Within DFT (r2SCAN), tetragonal spinel LiZnNbO4 (P4_322) is found to have a polaronic hole mass of 7.7 m_0. tetragonal ThFeAsN (P4/nmm) was studied in DFT (r2SCAN), where its √⟨u_c²⟩ of Th at 298 K equals 0.070 angstrom. SrV7O12 (C2/m) was studied in hybrid DFT (HSE06), where its calculated band gap equals 0.83 eV. a film of hexagonal Pd2Si (10-10) on trigonal BeF2 (10-11) was studied in r2SCAN+rVV10 with HSE06 band edges (remark: this method failed a lab check: a barrier's change between two metals on one substrate), where its n-type SBH equals 3.88 eV and its p-type SBH equals 7.19 eV. tetragonal Mg2Ir2P (P4/mbm) was studied in DFT (r2SCAN), where its V_zz(Ir) equals -13.5 ×10²¹ V/m² and its asymmetry parameter of the electric field gradient at Ir equals 0.55. a-Ti0.9Y0.1O1.95/Si was studied in DFT (r2SCAN) (remark: a learned potential made the glass; this method failed its lab check), where its insulator density equals 3.487 g/cm^3 and its relative permittivity of the insulating film at optical frequencies equals 4.427. Within DFT (r2SCAN), orthorhombic Fe2CoSi (Pmmm) is found to have a C11 of 178 GPa. Within hybrid DFT (HSE06), Ge vacancy in SrMgGe (Pnma) (remark: further charges may be stable) is found to have an ε(+/2+) − E_v of 0.14 eV and an E_c − ε(+/2+) of 0.26 eV. The 193Ir Mössbauer spectrum of LaRhIrGa2 (P4/nmm) was studied in DFT (r2SCAN), where its quadrupole splitting ΔE_Q of Ir equals -2.03 mm/s, its V_zz(Ir) equals -13.2 ×10²¹ V/m² and its asymmetry parameter of the electric field gradient at Ir equals 0.00. orthorhombic ZrCoSi (Cmcm) was studied in DFT (r2SCAN) (remark: The state that began with all its spins parallel has lost its moments, and lies 4.2 meV per spin above this order in r2SCAN, which is far less than parallel spins do in the model. So its spins don't follow the model, and none of these values can be relied on), where its average spin moment per Co atom including induced moments equals 0.37 μ_B. tetragonal TiVCrMn (P4mm) was studied in r2SCAN+SOC, where its μ_orb of Cr (spins ∥ c) equals -0.009 μ_B and its μ_orb of Mn (spins ∥ c) equals 0.010 μ_B. Y4CoSe3 (P2/c) was studied in DFT (r2SCAN), where its Weiss temperature θ_W equals -279 K, its bandwidth of spin-wave excitations equals 391 meV, its spin-wave velocity v_sw (maximum) equals 210 km/s and its spin-wave velocity along the slowest direction equals 86 km/s.